{"formula": "near-interfacial V_O defect with one N atom added, a-SiO2 on a-InGaZnO4, model #2", "case": "z = 0.5 Å into amorphous InGaZnO4, with z = 0 at interface 2", "xc": "HSE06", "remark": "one site in one model; includes a wider rearrangement of the stack; this method missed its lab check", "thermodynamic charge-state transition energy (+4/+2) measured from the valence band top of amorphous InGaZnO4 [eV]": 1.01}
{"formula": "O-vacancy defect with NH added, near the a-Al2O3/a-InGaZnO4 heterointerface", "case": "z = 0.2 Å into amorphous InGaZnO4, with z = 0 at interface 1", "xc": "HISS", "remark": "one site in one model; a metastable level in HSE06; the passivant doesn't stay bonded at the defect; the defect moves or rebonds away from this site; includes a wider rearrangement of the stack; an unsure charge correction; the same calculation in HSE06 missed its lab check", "thermodynamic charge-state transition energy (+4/+3) measured from the valence band top of amorphous InGaZnO4 [eV]": 1.81}